First-principles data

- 3C-gallium(III) phosphide, Sn at the P position, charge 0, spin 1/2, about C1 symmetry, nucleus: P with 4 Ga at 2.36 to 2.38 Å, 3.82 Å from the atom with the most spin: r2SCAN on HSE06 geometries (remark: the isotropic part lacks core polarization) ³¹P Fermi contact hyperfine constant 59.0 MHz, b(³¹P) (A∥ = a + 2b) 20.8 MHz